DFT results

Formula & Space group & System & Functional & Result \\
\hline
Ti2Ge3Si & C2221 & (130) surface & r²SCAN & E_surf 1.43 J m-2 \\
Ru4GaAl4Ge & No. 51 & - & r²SCAN & bulk modulus B 196 GPa \\
Zr2Si3Te & No. 63 & - & r2SCAN+rVV10 & crystal density 5.58 g/cc; crystal binding energy relative to isolated atoms 5.62 eV/atom; density of states at the Fermi energy 0.216 per eV per atom \\
Pd8CuAg5Hg2 & P4/mmm & - & r²SCAN & volume per atom 16.1 A^3/atom \\